Calculated properties

pristine (-111) facet of m-HfO<sub>2</sub>, surface Hf atom (bonded to 6 O, and to N of the adsorbate; 0.9 Å below the adsorbate-free surface's top heavy atom; one of 3 alike) beside the adsorbed product of the step Sn(NMe2)4 → Sn(NMe2)3* + NMe2*, adsorbed at a surface density of 0.76 × 10¹⁴ per cm² by PBEsol ΔSCF on r²SCAN+rVV10 geometries (remark: its lab check passed, but had no case like this; the product may have lower forms; less sure for a transition metal in a compound) => core-level Hf 4f7/2 binding-energy shift (relative to the substrate's own line) 0.02 eV